DFT results

Compound & Space group & Case & Theory & Remark & Result \\
\hline
AuCu3-type YbSn$_3$(110) surface & - & - & r2SCAN & - & work function 3.6 eV \\
TiFe$_6$Al$_6$ & No. 71 & - & r2SCAN & - & net moment 0.9 μB per atom \\
popovite (Cu$_5$O$_2$(AsO$_4$)$_2$) & - & - & r²SCAN+U & - & free path beyond which half of the heat is carried at 300 K by the Boltzmann equation in r2SCAN+U 24.7 nm; share of the heat-carrying phonons' scattering that is by four-phonon collisions at 300 K by the Boltzmann equation in r2SCAN+U 22.2 % \\
CuMgInTe3 & Cm & - & strained cells' levels (r²SCAN, without spin-orbit coupling) & - & holes' deformation potential 2.2 eV \\
magnesium oxide & No. 221 & - & r2SCAN & - & net moment 0.0 μB per atom \\
Ni$_3$O$_4$ & No. 65 & - & r²SCAN+U & - & calculated least direct gap 1.43 eV \\
smirnite (Bi$_2$O$_2$(TeO$_3$)) & - & (100) surface plane & r2SCAN & - & surface energy 0.2 J/m² \\
RbMg$_4$P$_3$(001) surface & No. 123 & - & r²SCAN+rVV10 & - & surface energy 0.4 J/m² \\
Sn$_3$Te$_4$ & No. 166 & - & r2SCAN & - & density 6.25 g/cm³; states at Fermi level 0.50 per eV per atom \\
Ca2TlPb5 & Pbam & - & r²SCAN+rVV10, for the best-conducting or the mean polarisation & - & energy of the lowest plasmon for the best-conducting or the mean polarisation 12.18 eV \\
Ce$_3$Sn$_5$ & No. 63 & - & r2SCAN & - & volume 28 Å³ per atom \\
Ga4GeSb2Se & I-4 & temperature: 600, bands: hse06, carriers: electrons, doping: 19 & AMSET without the carriers' screening of phonons (r²SCAN's bands fitted to HSE06's, with spin-orbit coupling) & - & share of polar phonons in the pure crystal's scattering of electrons at 600 K 84 %; rate at which polar phonons scatter electrons in the pure crystal at 600 K 15.7 per ps; Seebeck coefficient with 10¹⁹ electrons per cm³ at 600 K by AMSET -225 μV/K \\
NdHfSbO$_6$ & No. 149 & - & r2SCAN & - & lattice thermal conductivity along a at 300 K by the Boltzmann equation in r2SCAN 7.65 W/(m K); lattice thermal conductivity along b at 300 K by the Boltzmann equation in r2SCAN 7.65 W/(m K); lattice thermal conductivity along c at 300 K by the Boltzmann equation in r2SCAN 5.50 W/(m K); free path beyond which half of the heat is carried at 300 K by the Boltzmann equation in r2SCAN 38.8 nm; mean lattice thermal conductivity with one isotope of each element at 300 K by the Boltzmann equation in r2SCAN 6.99 W/(m K); share of the heat-carrying phonons' scattering that is by four-phonon collisions at 300 K by the Boltzmann equation in r2SCAN 4.0 % \\
Sr6CdHf(BO3)6 & R-3 & - & DD-RSH-CAM with spin-orbit coupling & - & calculated excess of the least direct gap over the band gap by DD-RSH-CAM 0.09 eV \\
CuFeO$_3$ & No. 148 & - & r²SCAN+U & - & volume 10 Å³ per atom \\
Hf$_3$GeC(130) surface & No. 63 & - & r2SCAN & - & work function 4.1 eV \\
RbB6 & Pm-3m & - & r2SCAN & - & width of the clear window above the lowest plasmon 0.78 eV; width of the hyperbolic range of photon energy 0.00 eV; chroma C* 57; lightness L* 31; redness a* 50; yellowness b* -28 \\
SrSbO$_2$Cl & No. 63 & - & HSE06 & - & calculated least direct gap 4.33 eV \\
YCo3 & R-3m & - & r²SCAN+DMFT at 600 K with a fixed double counting & - & resistivity's change with a tenth of the assumed scattering rate 43 %; paramagnet's electronic thermal conductivity at 600 K by DMFT 14.5 W/(m K) \\
CsAu$_3$Te$_3$(221) surface & No. 223 & - & r²SCAN+rVV10 & perhaps lowered by a distortion & surface energy 0.3 J/m² \\
CsKTe & No. 129 & - & strained cells' levels (r²SCAN, without spin-orbit coupling) & - & holes' deformation potential 1.7 eV \\
Ca5Pd6Ge6 & Im-3m & (211) surface & r2SCAN & - & work function 3.6 eV \\
Y2SeS2 & Pnma & - & r2SCAN & - & net moment 0.0 μB per atom \\
Bi$_3$(TeO$_6$)(BO$_3$) & No. 173 & - & HSE06 & - & net moment 0.0 μB per atom \\